DFT results

We ran r2SCAN on the (111) surface of MnTc3O8 [C222] and found that its E_surf is 0.99 J m⁻².
When the (100) surface plane of tellurite (tellurium dioxide) is calculated with r2SCAN, the E_surf is 0.10 J m⁻².
When tetragonal Sn2InAgAs4 (001) [#82] is calculated with r2SCAN+rVV10, the E_surf is 0.74 J m⁻².
We ran r2SCAN on cubic VTiN2 (210) [#227] and found that its E_surf is 2.04 J m⁻².
We ran r2SCAN on the (211) surface of NaCuMn3Se4 [P-43m] and found that its E_surf is 0.48 J m⁻².
When monoclinic Mn5(HAsO4)2(AsO4)2·4H2O (111) [#15] is calculated with r2SCAN+U, the E_surf is 0.55 J m⁻².
We ran r2SCAN on orthorhombic strontium bromide (211) [#61] and found that its E_surf is 0.23 J m⁻².
We ran r2SCAN+rVV10 on the (110) surface of Cu2SnS3 [Cc] and found that its E_surf is 0.57 J m⁻².
We ran r2SCAN on the (01-12) surface of calcite-type ScBO3 [R-3c] and found that its E_surf is 1.13 J m⁻².
We ran r2SCAN on rhombohedral AlGa4Cu3V12N4 (0001) [#146] and found that its E_surf is 2.56 J m⁻².
When tetragonal Bi4SnIn2Cd (101) [#121] is calculated with r2SCAN+rVV10, the E_surf is 0.49 J m⁻².
We ran r2SCAN on rhombohedral KClF6 (10-10) [#148] and found that its E_surf is 0.10 J m⁻².